Simulation summary

| Formula | System | Method | Remark | Result |
|---|---|---|---|---|
| porous organosilicate glass (SiCOH) with a CH3:Si ratio of 2:3 (Si₂₇C₁₈O₄₅H₅₄ model) | reaction Si-CH3 + CH3OH → Si-OCH3 + CH4 of one molecule with one Si-CH3 bond, one bond selected for low E_product, r = 1.85 Å, θ(Si–C–X) = 111°/111°/112°, nearest neighbors of attacked Si: 3 O and 1 C, of leaving C: 3 H and 1 Si | r2SCAN on r2SCAN+rVV10 geometries | the same calculation in r2SCAN+rVV10 missed its lab check on reaction energies; the glass is a bond-switching model | E(reacted glass) + E(gas-phase by-product) − E(pristine glass) − E(gas-phase reactant) -1.23 eV |
| reaction C2H2* → 2 CH* on Al-terminated θ-CuAl2(001) precovered with 5.5 N per nm² | supercell area of 1.46 nm² | r2SCAN+rVV10//rev-vdW-DF2 | not checked against measurements; the surface itself rearranges; the layer rearranges into a higher form than its reference, and a lower one may exist; an adsorbed state may be short-lived | reaction energy E_rxn, non-interacting separate adsorbates -1.06 eV |
| surface reaction OH(a) → H(a) + O(a) on Si-terminated HfSi(210), indexed with b < c < a | - | rev-vdW-DF2 | not checked against measurements | reaction energy E_rxn, non-interacting separate adsorbates -0.73 eV |
| the reaction ZrCpCl3* + AlI2* → ZrCpCl2* + AlClI2* on Al-terminated D023-ZrAl3(110) | - | rev-vdW-DF2 | this method puts whole depositions too far uphill | reaction energy E_rxn, non-interacting separate adsorbates -0.43 eV |